First-principles data

Task: estimate the MACE-MPA-0 (machine-learned potential) result for Ge4Sn (R3m).
Answer: B_0 63 GPa